Calculations on tetragonal NaNiSe (space group P4/nmm, tetragonal) with r²SCAN yield a density of 5.01 g cm⁻³, a cohesive energy of the solid of 3.36 eV per atom and a density of states at the Fermi energy of 0.218 per eV per atom.
Calculations on orthorhombic SrPbSn (space group Cmcm, orthorhombic) with r2SCAN+rVV10 yield a density of 7.28 g cm⁻³, a cohesive energy of the solid of 3.31 eV per atom and a density of states at the Fermi energy of 0.539 per eV per atom.
With r²SCAN, we obtain for KGe3P (space group P3m1) a density of 3.84 g cm⁻³, an E_hull (compound itself excluded from the hull) of 99 meV per atom and a cohesive energy of the solid of 3.32 eV per atom.
Calculations on tetragonal Li2V8Au3H7 (space group I-4m2, tetragonal) with r²SCAN yield a density of 8.30 g cm⁻³, an E_hull (compound itself excluded from the hull) of 123 meV per atom, a cohesive energy of the solid of 3.54 eV per atom and a density of states at the Fermi energy of 0.42 per eV per atom.